First-principles data

Ba3GaN3HF (space group Cc, #9) | Meep, on r2SCAN with the gap of HSE06 | wire-grid polarizer extinction ratio at 193 nm: 34.3 dB | optical transmission through the wire-grid polarizer (WGP) at 193 nm: 30 %
BaCu3AuTe2 (space group P4/nmm), (103) surface | DFT-PBEsol | specific surface energy: 0.50 J/m²